Calculated properties

Calculations on P42/mnm RuO2(110) on I4/mmm WSi2(001) with r2SCAN+rVV10 yield a work of interfacial separation of 3.89 J/m^2, a minimum interfacial distance of 1.73 Å and a contact potential difference Φ(film) − Φ(substrate) of 0.919 eV.